DFT results

At the r2SCAN level, lithium at an interstitial site (Li(i)) in alpha-quartz SiO2 (charge +1) (remark: such values missed their lab check) shows an initial-state O 1s core-level shift (CLS) in binding energy vs. pristine bulk, mean over 4 atoms 2.0 Å from the defect centre of 1.53 eV, an initial-state O 1s core-level shift (CLS) in binding energy vs. pristine bulk, mean over 2 atoms 3.0 Å from the defect centre of 0.95 eV and an initial-state O 1s core-level shift (CLS) in binding energy vs. pristine bulk, mean over 3 atoms 3.4 Å from the defect centre of 0.86 eV.
At the r2SCAN level, a defect pair of aluminum at the hafnium position and nitrogen at the oxygen position (Al(Hf)–N(O)) in monoclinic HfO2 (charge +2, on the O site with 3 Hf at 2.04 to 2.14 Å) (remark: such values missed their lab check) shows an initial-state chemical shift of the oxygen 1s binding energy, referenced to the perfect host, for the atom with the 3rd highest value among 3 distinct kinds located 3.4 Å from the centre of the defect of 0.37 eV, an initial-state O 1s core-level binding energy shift relative to the pristine crystal for an atom 3.4 Å from the defect center (2nd highest value among 3 inequivalent site types at that distance) of 0.51 eV, an initial-state O 1s core-level binding-energy shift relative to the perfect crystal (single atom 3.4 Å from the defect center, highest value among 3 inequivalent sites at that distance) of 0.85 eV, a defect-induced change in the 1s binding energy of one oxygen atom 4.1 Å from the center of the defect (initial-state model, relative to the perfect crystal) of 0.36 eV and a defect-induced change in the 1s binding energy of one oxygen atom 5.4 Å from the center of the defect (initial-state model, relative to the perfect crystal) of 0.73 eV.